Simulation summary

crystal  space group  system  theory  result  experiment
lithium gallium selenide (LiGaSe₂)  No. 152  -  HSE  calculated Eg^dir 2.84 eV  LiGaSe2 (Pna21): band gap 3.34 eV (single crystal, 298 K)
ScHBr  No. 166  -  r2SCAN+rVV10  cell volume per atom 17.1 Å3/atom  -
GaK₂F₅  No. 107  -  r2SCAN+rVV10  formation energy from the elements -2.99 eV/atom  -
Cu₂SeO₄  No. 122  spin-restricted  r²SCAN  cell volume per atom 20.2 Å3/atom  -
InTl₄S₃  No. 87  -  HSE  calculated band gap 1.24 eV  -
AlCoBO₄  No. 74  -  r2SCAN+U  calculated Eg^dir 2.61 eV  -
Re₅Th₂Si₅  No. 38  -  r²SCAN  calculated band gap 0.00 eV  -
B11 AuTi  -  -  r²SCAN  G-modulus 69 GPa; E 179 GPa  -